{"compound": "Cu4In3YO8", "space_group": "R-3m", "method": "r2SCAN meta-GGA", "isotropic average of the lattice thermal conductivity tensor at room temperature [W m-1 K-1]": 12.79, "300 K lattice thermal conductivity (LTC) transverse to the c axis [W m-1 K-1]": 11.44, "lattice thermal conductivity in the c direction at room temperature [W m-1 K-1]": 15.48, "average κL at room temperature (isotopically pure) [W m-1 K-1]": 12.97}
{"compound": "sodium tantalate", "space_group": "R-3", "method": "PET-OMat-S (machine-learned potential)", "isotropic average of the lattice thermal conductivity tensor at room temperature [W m-1 K-1]": 4.155, "300 K lattice thermal conductivity (LTC) transverse to the c axis [W m-1 K-1]": 5.214, "lattice thermal conductivity in the c direction at room temperature [W m-1 K-1]": 2.036, "average κL at room temperature (isotopically pure) [W m-1 K-1]": 4.156}